3C-SiC, substitutional Se on the C site, defects of charge +2 at 1 × 10²⁰ cm⁻³, no scattering by free electrons or holes by PBEsol (partly with r²SCAN force constants) + T-matrix and Boltzmann transport (remark: the same calculation in r2SCAN missed its lab check on dopants that give free carriers; the defect's scattering is probably a little low; may not be converged in the phonon mesh) -> κ_L reduction at 300 K 60 %, defect-induced thermal resistivity at 300 K 3.2 m K/kW
bixbyite In2O3 (Ia-3), substitutional Pt on the In site, In position of site symmetry S6, defect charge +1, defect density 1E20/cm³, electron-phonon scattering not included by HSE06 (partly with r²SCAN force constants) + T-matrix and Boltzmann transport (remark: the same calculation in r2SCAN missed its lab check on dopants that give free carriers; the defect's scattering is probably a little low) -> κ_L reduction at 300 K 5.4 %, defect-induced thermal resistivity at 300 K 4.4 m K/kW
AlSb (F-43m), substitutional Mg on the Al site, defects of charge -1 at 1 × 10²⁰ cm⁻³, no scattering by free electrons or holes by HSE06 (partly with r²SCAN force constants) + T-matrix and Boltzmann transport (remark: the same calculation in r2SCAN missed its lab check on dopants that give free carriers; the defect's scattering is probably a little low) -> κ_L reduction at 300 K 46 %, defect-induced thermal resistivity at 300 K 12 m K/kW
cubic BN, interstitial As, defects of charge +3 at 1 × 10²⁰ cm⁻³, no scattering by free electrons or holes by r²SCAN + T-matrix and Boltzmann transport (remark: this method missed its lab check on dopants that give free carriers; the defect's scattering is probably a little low) -> κ_L reduction at 300 K 73 %, defect-induced thermal resistivity at 300 K 3.3 m K/kW
ZnInGaO4 (R3m), Nb on Zn's site, ordered model, charge +3, no free-carrier scattering, 1e20 defects/cm³, averaged over directions by PBEsol (partly with r²SCAN force constants) + T-matrix and Boltzmann transport (remark: the same calculation in r2SCAN missed its lab check on dopants that give free carriers; the defect's scattering is probably a little low; the real, disordered material conducts heat much less well; probably a little high, from the phonon mesh) -> κ_L reduction at 300 K 27 %, defect-induced thermal resistivity at 300 K 16 m K/kW
c-Si, Te at a substitutional site, q = +1, S = 1/2, n_def = 1 × 10²⁰ cm⁻³, no scattering by free electrons or holes by PBEsol (partly with r²SCAN force constants) + T-matrix and Boltzmann transport (remark: the same calculation in r2SCAN missed its lab check on dopants that give free carriers; leaves out scattering by the defect's spin or reorientation; from a small supercell, whose images affect the defect strongly; sensitive to a small gap between the defect's levels) -> κ_L reduction at 300 K 59 %, defect-induced thermal resistivity at 300 K 11 m K/kW
cubic diamond (C), Pt at a substitutional site, defects of charge +2 at 1 × 10²⁰ cm⁻³, no scattering by free electrons or holes by PBEsol (partly with r²SCAN force constants) + T-matrix and Boltzmann transport (remark: the same calculation in r2SCAN missed its lab check on dopants that give free carriers; from a small supercell, whose images affect the defect strongly) -> κ_L reduction at 300 K 79 %, defect-induced thermal resistivity at 300 K 1.7 m K/kW
rocksalt MgO, interstitial C, charge q = 0, 2S = 2, n_def = 1×10²⁰ cm⁻³ by PBEsol (partly with r²SCAN force constants) + T-matrix and Boltzmann transport (remark: the same calculation in r2SCAN missed its lab check; leaves out scattering by the defect's spin or reorientation) -> κ_L reduction at 300 K 29 %, defect-induced thermal resistivity at 300 K 7.4 m K/kW
zinc-blende GaAs (F-43m), interstitial Mo, neutral, 1e20 defects/cm³ by HSE06 (partly with r²SCAN force constants) + T-matrix and Boltzmann transport (remark: the same calculation in r2SCAN missed its lab check; from a small supercell, whose images affect the defect strongly) -> κ_L reduction at 300 K 49 %, defect-induced thermal resistivity at 300 K 21 m K/kW
wurtzite AlN (P63mc), Si on N's site, charge -1, no free-carrier scattering, 1e20 defects/cm³, averaged over directions by r²SCAN + T-matrix and Boltzmann transport (remark: this method missed its lab check on dopants that give free carriers; the defect's scattering is probably a little low; the change in the bonds probably reaches beyond the atoms calculated) -> κ_L reduction at 300 K 58 %, defect-induced thermal resistivity at 300 K 4.0 m K/kW
β-Ga2O3 (C2/m), substitutional N on the O site, threefold-coordinated O site with two tetrahedral Ga neighbors, -1 charge state, free-carrier scattering neglected, defect concentration 1×10²⁰ cm⁻³, directionally averaged by PBEsol (partly with r²SCAN force constants) + T-matrix and Boltzmann transport (remark: the same calculation in r2SCAN missed its lab check on dopants that give free carriers; the defect's scattering is probably a little low; probably a little high, from the phonon mesh) -> κ_L reduction at 300 K 3.3 %, defect-induced thermal resistivity at 300 K 2.0 m K/kW
α-Al2O3 (R-3c), substitutional As on the Al site, off-centre As configuration, q = -2, n_def = 1 × 10^20 cm^-3, phonon–electron scattering omitted, directional avg. by HSE06 (partly with r²SCAN force constants) + T-matrix and Boltzmann transport (remark: the same calculation in r2SCAN missed its lab check on dopants that give free carriers; the defect's scattering is probably a little low) -> κ_L reduction at 300 K 35 %, defect-induced thermal resistivity at 300 K 15 m K/kW
zincblende AlP, substitutional H on the P site, 1×10²⁰ cm⁻³ defects in the +2 charge state, H displaced from the lattice site on relaxation, without phonon–carrier scattering by r²SCAN + T-matrix and Boltzmann transport (remark: this method missed its lab check on dopants that give free carriers; the defect's scattering is probably a little low) -> κ_L reduction at 300 K 61 %, defect-induced thermal resistivity at 300 K 15 m K/kW
wurtzite ZnO, substitutional Si on the Zn site, +2 charge state, 1 × 10²⁰ defects per cm³, excluding scattering by free carriers, isotropic average by r²SCAN + T-matrix and Boltzmann transport (remark: this method missed its lab check on dopants that give free carriers; the defect's scattering is probably a little low) -> κ_L reduction at 300 K 29 %, defect-induced thermal resistivity at 300 K 8.6 m K/kW
zincblende AlAs (F-43m), substitutional C on the Al site, 1 × 10²⁰ cm⁻³ neutral defects, each with 1 unpaired spin by PBEsol (partly with r²SCAN force constants) + T-matrix and Boltzmann transport (remark: the same calculation in r2SCAN missed its lab check; leaves out scattering by the defect's spin or reorientation; the change in the bonds probably reaches beyond the atoms calculated; from a small supercell, whose images affect the defect strongly) -> κ_L reduction at 300 K 35 %, defect-induced thermal resistivity at 300 K 7.7 m K/kW
zinc-blende InP (F-43m), Ta on In's site, charge +2, no free-carrier scattering, 1e20 defects/cm³ by r²SCAN + T-matrix and Boltzmann transport (remark: this method missed its lab check on dopants that give free carriers; the defect's scattering is probably a little low) -> κ_L reduction at 300 K 62 %, defect-induced thermal resistivity at 300 K 25 m K/kW